First-principles data

[r2SCAN+rVV10] SrRuO3/t-PbTiO3 (P4mm)/SrRuO3 (001) junction with SrO-terminated electrodes at zero bias (short circuit), 17 cation planes thick, ending in TiO2, cubic perovskite SrRuO3 strained to fit the film, abrupt single-domain model, with Nb in place of all the outermost cations at its top interface, polarized away from the top interface (remark: not checked against measurements): out-of-plane lattice strain in the center of the film relative to bulk under the same in-plane strain = -1.2 %, mean out-of-plane polar cation–anion off-centring in the bulk material = 0.41 Å
[rev-vdW-DF2] reaction Ni(dmap)2* + O* → Ni(CH3N(CH3)CH2C(CH3)O)(dmap)* + OH* on Ni(111), dmap: 1-dimethylamino-2-propoxide (remark: this method puts whole depositions too far uphill): energy change of the surface reaction, each species adsorbed on its own = -0.20 eV
[RPBE//rev-vdW-DF2] reaction Zr(CH3)2Cp2* → Zr(CH3)2(Cp)* + (Cp)* on Al-terminated D023-ZrAl3(110) (remark: the barrier may be far too high, as the path may not begin at the reactant's lowest pose; the saddle is mainly another motion than the bond's breaking): ETS relative to the gas-phase reactant = 1.93 eV
[HSE06 at r2SCAN's lattice] cubic Y2O3 in Ia-3, Al on Y's site next to Ge on Y's site, charge -1, C1 symmetry, local vibrational mode: the 2nd highest of 3 found about its light atoms, mainly a stretch of O-Al (remark: its lab check passed, but had no case like this): harmonic frequency ω = 656 1/cm